Compound & Space group & System & Theory & Remark & Result \\
\hline
3C-silicon carbide & - & Rh$_{\mathrm{Si}}$ center, 3C polytype, charge -1, spin 1, about Cs symmetry, nucleus: C with 3 Si at 1.84 to 1.87 Å and 1 Rh at 2.02 Å, 2.02 Å from the atom with the most spin, the lower in isotropic coupling's size of 2 such & DD-PBE0 on HSE06 geometries & the ground state is unsure & isotropic ¹³C hyperfine coupling constant 0.67 MHz; dipolar part of the ¹³C hyperfine interaction, (A∥ − A$_{iso}$)/2 4.04 MHz; N↑ − N↓ in the atom's Voronoi cell 0.105 electrons \\
C & Fd-3m & Zn on C's site, charge 0, spin 1, about C2v symmetry, nucleus: C with 4 C at 1.54 to 1.55 Å, 2.53 Å from the atom with the most spin, mean of 2 alike & HSE & - & isotropic ¹³C hyperfine coupling constant 3.31 MHz; dipolar part of the ¹³C hyperfine interaction, (A∥ − A$_{iso}$)/2 -0.54 MHz; N↑ − N↓ in the atom's Voronoi cell 0.011 electrons; l = 0 projected spin population in the atom's PAW sphere 0.001 electrons; p contribution to the site's PAW-sphere spin magnetisation 0.008 electrons \\